[rVV10] Bi2Sn2STe4 [R3m]: elastic modulus C13 = 21.75 GPa, elastic modulus C33 = 39.79 GPa, elastic modulus C44 = 8.15 GPa, Poisson's ratio (Voigt–Reuss–Hill average) = 0.339
[rev-vdW-DF2] Sn2CdZnSb4 [I-4]: formation energy from the elements = 0.0 eV atom⁻¹
[PET-OMAD-S (machine-learned potential)] AlGa3N2P2 [Cmm2]: formation energy from the elements = -0.4 eV atom⁻¹
[r2SCAN-L] SnScTe [P4/nmm], at 4 GPa: average volume per atom = 24 Å³ per atom